Calculated properties

| compound | space group | system | functional | result |
|---|---|---|---|---|
| Cu2O | Pn-3m | +1.5% uniaxial strain along [001], other dimensions held | MACE-MPA-0+D3(BJ) (machine-learned potential) | lowest optical phonon at the zone centre (negative if imaginary) 52.28 cm⁻¹ |
| SnSi5 | Imm2, no. 44 | - | PET-OMat-S (machine-learned potential) | shear modulus (Hill average) 48.77 GPa; Young's modulus (Hill average) 120.4 GPa |
| HfSSe | - | sheet | DFT-PBE | electron affinity 5.12 eV |
| TiSr2N2Br2 | I4/mmm, no. 139 | +1.6% uniaxial strain along [001] | DFT-PBEsol | lattice constant a 4.104 Å; lattice constant c 16.48 Å; density 4.918 g/cm³; mean distance to the nearest neighbour 2.432 Å; shortest distance from N to its first shell of neighbours 2.052 Å; longest distance from N to its first shell of neighbours 2.052 Å |